According to LAK on r²SCAN geometries, an O atom (bonded to 1 Ga and 3 Zn; 3.48 Å from the defect) at interstitial H (charge +1; as a hydroxyl; nearest metals Ga at 2.3 Å, Zn at 2.4 Å, Zn at 2.5 Å, Ga at 2.6 Å and Zn at 3.2 Å) in amorphous InGaZnO4 (cooled at 3 K/ps) (remark: such values missed their lab check; a learned potential made the glass; the sign means little, as η is near 1) has a ¹⁷O quadrupole coupling constant (C_Q) of 1.41 MHz.
At the LAK on r²SCAN geometries level, an O atom (bonded to 3 In; 1.50 Å from the defect) at interstitial H (charge +1; as a hydroxyl; nearest metals Zn at 2.2 Å, Zn at 2.4 Å, Zn at 2.5 Å, In at 2.6 Å and In at 2.7 Å) in amorphous indium zinc oxide with an atomic In:Zn ratio of 1:1 (remark: such values missed their lab check; a learned potential made the glass; includes a lasting rearrangement of the glass) shows a ¹⁷O quadrupole coupling constant (C_Q) of 3.68 MHz.